Computed values

tetragonal AlGaNi2Co2Fe2 in P-4m2 by r²SCAN -> field gradient's asymmetry (Ga) 0.00, quadrupole coupling size (Ga) 0.769 MHz, highest NQR line (Ga) 0.384 MHz, field gradient Vzz (Al) -0.06 ×10²¹ V/m², field gradient's asymmetry (Al) 0.00, quadrupole coupling size (Al) 0.200 MHz
spinel Zr2CuS4 by r²SCAN -> field gradient's asymmetry (S) 0.00, quadrupole coupling size (S) 4.55 MHz, highest NQR line (S) 2.27 MHz